Simulation summary

crystal  case  measured  method  remark  highest Γ-point phonon frequency [1/cm]
cassiterite (SnO2)  +1.5% biaxial strain in the (110) plane, other dimensions held  unstrained SnO2 (rutile, P42/mnm): highest zone-centre phonon 782 cm⁻¹ (single crystal, B2g, Raman active)  PET-MAD-S 1.6+D3(BJ) (machine-learned potential)  without LO-TO splitting  736